{"compound": "a-HfO2 (6.7 F/nm²)", "system": "surface Hf atom (bonded to 3 O and 3 F, and to Br of the adsorbate; 2.7 Å below the adsorbate-free surface's top heavy atom) beside intact adsorbed HBr, 0.84 nm⁻² coverage", "method": "r2SCAN ΔSCF on r2SCAN+rVV10 geometries", "remark": "its lab check passed, but had no case like this; one small patch, and a learned potential made the glass; the surface is metastable, as it has a lower form; its calibration, in a metal, may not carry over; at best metastable, as a reacted form is lower; a bond of the surface opens; less sure for a transition metal in a compound", "Hf 4f7/2 core-level binding energy (CLBE, from the surface's pre-adsorption vacuum level, aligned to one measured peak) [eV]": 22.58}